First-principles data

[r²SCAN] LaIrCuZn (space group R3m, #160): formation energy = -0.4 eV per atom
[optB88-vdW] Co3Al2 (space group R-3m, #166) (remark: doubtful: it includes the strain energy of another functional's geometry): formation energy = -0.3 eV per atom
[r²SCAN] PdAg4Sn (space group C2/m, #12): formation energy = -0.1 eV per atom
[r²SCAN] Y4AuZn2Al (space group R-3m, #166): formation energy = -0.6 eV per atom
[r2SCAN+SOC] CaYPt4Zn2 (space group P-6m2, #187): formation energy = -0.9 eV per atom
[r2SCAN-L] YTiN2 (space group R-3m, #166): formation energy = -1.8 eV per atom
[r²SCAN] Cu2TiSTe2 (space group C2/m, #12): formation energy = -0.6 eV per atom
[optPBE-vdW] Cs6OS2 (space group P-3m1, #164): formation energy = -1.2 eV per atom
[SevenNet-l3i5 (machine-learned potential)] Ta8CoSi3 (space group P422, #89): formation energy = -0.5 eV per atom
[HSE06] ZrNb3C2N2 (space group Pmmm, #47) (remark: doubtful: it includes the strain energy of another functional's geometry): formation energy = -1.0 eV per atom
[WC] SrCaSn (space group Pnma, #62) (remark: doubtful: it includes the strain energy of another functional's geometry): formation energy = -0.7 eV per atom
[HSE06] Ba2GaTaO6 (space group Fm-3m, #225) (remark: doubtful: it includes the strain energy of another functional's geometry): formation energy = -2.8 eV per atom
[HSE06] Mg2BC2 (space group I4/mmm, #139): formation energy = 0.2 eV per atom
[GGA-PBEsol] NbRuIrCo (space group Pmmm): formation energy = -0.3 eV per atom
[HSE06] Al3InNP2As (space group Pm, #6) (remark: doubtful: it includes the strain energy of another functional's geometry): formation energy = -0.5 eV per atom
[MS0] CdZn3Te3Se (space group Pmm2): formation energy = -0.5 eV per atom